r2SCAN predicts that monoclinic V₂Ni₈Ge (space group C2/m) has an Im ε_inter at ħω = 3 eV of 18 and an Im ε_inter at ħω = 5 eV of 7.3. r2SCAN predicts that cubic Cu₄Se₃ (space group Fd-3m) has an Im ε_inter at ħω = 0.5 eV of 56, an Im ε_inter at ħω = 0.75 eV of 57, an Im ε_inter at ħω = 1 eV of 33, an Im ε_inter at ħω = 1.25 eV of 10, an Im ε_inter at ħω = 1.5 eV of 1.4 and an Im ε_inter at ħω = 2 eV of 0.93. r2SCAN gives tetragonal HfTiNbRh (space group P4mm) an Im ε_inter at ħω = 0.5 eV of 88, an Im ε_inter at ħω = 0.75 eV of 63, an Im ε_inter at ħω = 1 eV of 59, an Im ε_inter at ħω = 1.25 eV of 41, an Im ε_inter at ħω = 1.5 eV of 27 and an Im ε_inter at ħω = 2 eV of 19. r2SCAN gives orthorhombic LaPd₂Al (space group Pnma) an Im ε_inter at ħω = 3 eV of 12 and an Im ε_inter at ħω = 5 eV of 6.0.